Calculated properties

Within r²SCAN+U+rVV10, monoclinic MnAsO4·H2O in No. 15 is found to have a maximum local moment m_max of 3.33 μ_B, a spontaneous magnetization of 0.00 T and a magnetic energy difference ΔE = E_other − E_FM (lowest-energy other order) of -6 meV per magnetic atom.
Ba3CaSe4 in P-3m1 was studied in DFT-r2SCAN, where its mass of selenium liberated in step 1 relative to initial sample mass equals 10.3 %.
orthorhombic ZnBa2Si3 in No. 69 was studied in DFT-r2SCAN, where its net magnetization equals 0.00 μB per atom.
scheelite-type OsRbO4 was studied in DFT-r2SCAN, where its crystal density equals 4.98 g/cm3 and its cohesive energy equals 4.77 eV atom⁻¹.
Within DFT-r2SCAN, Sc2MnCo2Ni in C2/m is found to have a net magnetization of 0.81 μB per atom.
rhombohedral TaCrBa2O6 in No. 160 was studied in DFT-r2SCAN, where its crystal density equals 7.24 g/cm3, its energy relative to competing phases equals 32 meV/atom and its cohesive energy equals 6.35 eV atom⁻¹.
Ce2FeReN6 in P21/c was studied in DFT-r2SCAN, where its modulus of elasticity in shear equals 100 GPa and its modulus of elasticity in tension equals 255 GPa.
cubic In2PdRh in No. 225 was studied in DFT-r2SCAN, where its net magnetization equals 0.00 μB per atom.
BaRuF6 in R-3 was studied in r²SCAN+rVV10, where its net magnetization equals 0.25 μB per atom.
orthorhombic ZrRaS3 in No. 36 was studied in r²SCAN+rVV10, where its net magnetization equals 0.00 μB per atom.
Within r²SCAN+U+rVV10, orthorhombic CrSrO2 in No. 63 is found to have an enthalpy of formation of -2.40 eV atom⁻¹.
gamma-MnO2 in No. 12 was studied in r²SCAN+U, where its net magnetization equals 0.33 μB per atom.
rhombohedral BC2N in No. 160 was studied in DFT-PBE, where its calculated smallest valence-to-conduction band separation at the same k-point equals 5.82 eV.
Within optB86b-vdW, orthorhombic ZrSi2S6 in No. 21 is found to have a net magnetization of 0.00 μB per atom.
monoclinic Ir2FeNaO8 in No. 13 was studied in DFT-HSE06, where its net magnetization equals 0.00 μB per atom.
Within DD-r²SCANH with spin-orbit coupling, tetragonal RbCsCl2 in No. 123 is found to have a calculated electronic band gap of 8.57 eV.